Simulation summary

According to r²SCAN+rVV10, AsPO₄ (No. 62) has a C11 of 53.3 GPa, a C12 of 27.2 GPa, a C13 of 16.0 GPa, a C22 of 218 GPa, a C23 of 48.3 GPa and a C33 of 47.8 GPa.
At the r²SCAN+rVV10 level, Y6NiSb2 (P-62m) shows a shear modulus of elasticity of 39.8 GPa, a Young's modulus of 99.5 GPa, a lateral contraction ratio ν of 0.25, a theoretical density of 5.76 g/cm^3, a K of 65.9 GPa and a universal anisotropy of 0.15.
According to r²SCAN+rVV10, C₄H₈Br₂CuN₂O₄ (No. 15) has a mean atoms-in-molecules (AIM) basin volume for N of 9.0 Å^3, a mean atoms-in-molecules (AIM) basin volume for H of 3.3 Å^3, a mean atoms-in-molecules (AIM) basin volume for Cu of 11.3 Å^3, a mean atoms-in-molecules (AIM) basin volume for C of 10.4 Å^3, a mean atoms-in-molecules (AIM) basin volume for O of 15.7 Å^3 and a mean atoms-in-molecules (AIM) basin volume for Br of 35.6 Å^3.
At the r²SCAN+rVV10 level, Tl₃AgI₅ (No. 190) shows a conduction-band density-of-states effective mass of 4.3 m_0, a Nc at room temperature of 2.3e+20 cm^-3, a ΔE to next CB of 0.00 eV, a hole effective mass mh* of 1.3 m_0, an effective hole mass for density of states calculations of 2.0 m_0 and a valence-band effective DOS at room temperature of 6.9e+19 cm^-3.
According to r²SCAN+rVV10 shifted to the HSE06 gap, FrCuO (No. 63) has a refractive index n (λ → ∞) of 2.01, a high-frequency relative permittivity of 4.05, an index of refraction n for 589 nm light of 2.24, a static electronic birefringence of 0.351, a refractive-index anisotropy at 589 nm of 0.777 and an E_onset (direct absorption, α = 1/μm) of 1.94 eV.
According to DFT (r2SCAN), Pt₂ZnIn (No. 123) has an unsigned quadrupole coupling constant (QCC) of In of 112 MHz and a max. NQR freq. (In) of 18.6 MHz.
At the r²SCAN+rVV10 level, CsK₂PdO₂ (No. 58) shows a net magnetization of 0.0 Bohr magnetons per atom.
At the DFT (r2SCAN) level, Zr4Bi2Sb (I-42d) shows an average interband dielectric loss factor ε″ over the 800–2500 nm band of 36.
According to DFT (r2SCAN), Au2In2Ga (P21/m) has an unscreened Drude ħω_p of 6.51 eV, a minimum unscreened plasma energy over polarizations of 5.28 eV, a lowest plasmon energy of 10.15 eV, a quasi-static Q_LSPR (−ε1/ε2) at 633 nm of 0.70, a solar absorptance αs (opaque) of 24 % and a luminous transmittance T_lum for a 10 nm thin film of 19 %.
At the DFT (r2SCAN) level, NbVWMo (No. 216) shows a mean atoms-in-molecules (AIM) basin volume for Nb of 14.9 Å^3, a mean atoms-in-molecules (AIM) basin volume for V of 11.2 Å^3, a mean atoms-in-molecules (AIM) basin volume for W of 19.4 Å^3 and a mean atoms-in-molecules (AIM) basin volume for Mo of 16.8 Å^3.
According to r²SCAN+rVV10, KH₂TeCl₈ (No. 2) has a distance between the nearest hydrogen and chlorine atoms of 1.30 Å, a distance between the nearest tellurium and chlorine atoms of 2.45 Å and a distance between the nearest potassium and chlorine atoms of 3.09 Å.
At the DFT (r2SCAN) level, K₂MnRh₂S₆ (No. 12) shows a conduction-band density-of-states effective mass of 5.3 m_0, a Nc at room temperature of 3.1e+20 cm^-3, a ΔE to next CB (same spin) of 0.01 eV, a hole effective mass mh* of 1.4 m_0, an effective hole mass for density of states calculations of 2.8 m_0 and a valence-band effective DOS at room temperature of 1.2e+20 cm^-3.
At the r²SCAN+rVV10 level, C₅H₁₁NO (No. 43) shows an unsigned quadrupole coupling constant (QCC) of N of 4.35 MHz and a max. NQR freq. (N) of 3.60 MHz.
According to DFT (r2SCAN), Ti2AuIn (P4/mmm) has a Re εr at 633 nm wavelength of 0.36 and an imaginary part of the dielectric constant at a wavelength of 633 nm of 15.
At the r²SCAN+rVV10 level, Ca₃Rh₂Bi₄ (No. 12) shows a plasma frequency of 2.59 eV, an rms band velocity at the Fermi level of 3.98 ×10⁵ m/s, a bulk resistivity × electron mean free path of 31.1 ×10⁻¹⁶ Ω m², a ħω_p,min of 1.65 eV, a largest principal plasma frequency of 3.43 eV and a ρλ product along the best axis of 18.1 ×10⁻¹⁶ Ω m².
According to DFT (r2SCAN), Mg₅In₆ (No. 2) has a density of states at the Fermi level of 0.38 per eV per atom.
At the DFT (r2SCAN) level, SrMgAg₂In₂ (No. 164) shows a distance between the nearest silver and indium atoms of 2.75 Å, a distance between the nearest magnesium and silver atoms of 3.03 Å and a distance between the nearest strontium and indium atoms of 3.52 Å.
At the r²SCAN+U level, VOF (Ama2) shows a pressure coefficient of the band gap dE_g/dP of -8.0 meV/GPa, a calculated dE_g/d ln V of 1.32 eV, a calculated change in the smallest direct energy gap per unit volumetric strain of 1.32 eV, a normalized volume derivative of the magnetic moment, (V/M)(dM/dV) of 0.15 and a K of 166 GPa.
According to DFT (r2SCAN), Mg₃In₄Sn₄ (No. 12) has an unscreened Drude ħω_p of 6.52 eV, a minimum unscreened plasma energy over polarizations of 5.49 eV, a lowest plasmon energy of 12.22 eV, a quasi-static Q_LSPR (−ε1/ε2) at 633 nm of 1.6, a solar absorptance αs (opaque) of 17 % and a luminous transmittance T_lum for a 10 nm thin film of 17 %.
At the r²SCAN+rVV10 level, MnSeI (No. 59) shows a Mn magnetic moment of 3.96 μB, a Se magnetic moment of -0.14 μB and an I magnetic moment of -0.03 μB.
At the DFT (r2SCAN) level, Ag₂InSn₂ (No. 2) shows a number of electrons in occupied 4d states per Ag atom of 9.8, a mean energy of the filled silver 4d states measured from the Fermi level of -5.15 eV, a number of electrons in occupied 5s states per In atom of 1.4, a mean energy of the filled indium 5s states measured from the Fermi level of -5.25 eV, a number of electrons in occupied 5p states per In atom of 2.1 and a mean energy of the filled indium 5p states measured from the Fermi level of -3.30 eV.
According to r²SCAN+U, double perovskite Ca₂CoWO₆ has a pressure coefficient of the band gap dE_g/dP of -20.7 meV/GPa, a calculated dE_g/d ln V of 3.22 eV, a calculated change in the smallest direct energy gap per unit volumetric strain of 2.75 eV, a normalized volume derivative of the magnetic moment, (V/M)(dM/dV) of 0.02 and a K of 156 GPa.
According to DFT (r2SCAN), RaSr2In6O12 (P-6) has a distance between the nearest indium and oxygen atoms of 2.16 Å, a distance between the nearest strontium and oxygen atoms of 2.49 Å and a distance between the nearest radium and oxygen atoms of 2.78 Å.
According to DFT (r2SCAN), Zr₄RhCd (No. 123) has a L* value of 81, a CIELAB a* of -1, a CIELAB b* of 2 and a chroma in the CIE L*a*b* colour space of 2.
At the DFT (r2SCAN) level, Ta₁₃Nb₃ (No. 38) shows a plasma frequency of 8.05 eV, an rms band velocity at the Fermi level of 5.94 ×10⁵ m/s, a bulk resistivity × electron mean free path of 4.72 ×10⁻¹⁶ Ω m², a ħω_p,min of 7.99 eV, a largest principal plasma frequency of 8.15 eV and a ρλ product along the best axis of 4.60 ×10⁻¹⁶ Ω m².
At the DFT (r2SCAN) level, K₃P₆N₁₁ (No. 213) shows a number of electrons in occupied 3p states per K atom of 6.0, a barycentre of the filled part of the K 3p band referenced to the valence band edge Ev of -12.54 eV, a number of electrons in occupied 3p states per P atom of 1.5, a barycentre of the filled part of the P 3p band referenced to the valence band edge Ev of -6.75 eV, a number of electrons in occupied 2p states per N atom of 4.4 and a barycentre of the filled part of the N 2p band referenced to the valence band edge Ev of -3.41 eV.
At the DFT (r2SCAN) level, HfTi₂NbN₄ (No. 10) shows a density of states at the Fermi level of 0.41 per eV per atom.
At the r²SCAN+rVV10 shifted to the HSE06 gap level, Rb2Na3I5 (C2/m) shows an E_onset (direct absorption, α = 1/μm) of 4.69 eV, a calculated blueshift of the absorption onset from the bandgap of 0.12 eV, an E_onset (direct absorption, α = 10/μm) of 5.59 eV, a direct optical absorption coefficient α at λ = 589 nm of 0.00 per μm and a photovoltaic efficiency limit of a 0.5 μm film from direct optical transitions of 0.0 %.
According to DFT (r2SCAN), NaY(NH2)4 (Cc) has a distance to the convex hull of 0.0 meV/atom, a cohesive energy (E_coh) of 3.69 eV atom⁻¹ and a theoretical density of 2.17 g/cm^3.
At the r²SCAN+U level, Bi₂CoPd₃O₈ (No. 2) shows a number of electrons in occupied 6s states per Bi atom of 1.8, a mean energy of the filled bismuth 6s states measured from the Fermi level of -9.03 eV, a number of electrons in occupied 6p states per Bi atom of 1.4, a mean energy of the filled bismuth 6p states measured from the Fermi level of -4.16 eV, a number of electrons in occupied 3d states per Co atom of 7.2 and a mean energy of the filled cobalt 3d states measured from the Fermi level of -2.59 eV.
At the DFT (r2SCAN) level, K₃AmF₈ (No. 139) shows an Am magnetic moment of 3.80 μB.
According to DFT (r2SCAN), Ca₂Pd₂Au₅In (No. 127) has a number of electrons in occupied 4d states per Pd atom of 9.5, a mean energy of the filled palladium 4d states measured from the Fermi level of -2.86 eV, a number of electrons in occupied 5d states per Au atom of 9.7, a mean energy of the filled gold 5d states measured from the Fermi level of -4.63 eV, a number of electrons in occupied 5s states per In atom of 1.4 and a mean energy of the filled indium 5s states measured from the Fermi level of -5.77 eV.